Calculated properties

When RuSi [Pm-3m] (in shear on (112) along [-1-11], other stresses relaxed) is calculated with r2SCAN (remark: not checked against measurements; approximate; only a few wavevectors were tested), the true stress at the first instability (by a soft phonon) is 18.6 GPa and the engineering shear strain at the first instability is 16.7 %.
We ran r2SCAN on tungsten carbide [P6̄m2, hexagonal] (WC-type crystal, [21̄1̄0] shear loading on (0001), cell otherwise free to relax) (remark: not checked against measurements; approximate; only a few wavevectors were tested) and found that its true stress at the first instability (an elastic one) is 42.0 GPa and its engineering shear strain at the first instability is 16.9 %.